Calculated properties

Hf₄NiIr [I422] was studied in DFT (r2SCAN), where its mean Bader charge on hafnium atoms equals 1.00 e, its mean Bader charge on nickel atoms equals -1.49 e and its mean Bader charge on iridium atoms equals -2.52 e.